DFT results

| compound | symmetry | theory | volume [Å³/atom] |
|---|---|---|---|
| Zr₅CuSn₃ | P6₃/mcm, No. 193 | r²SCAN | 21 |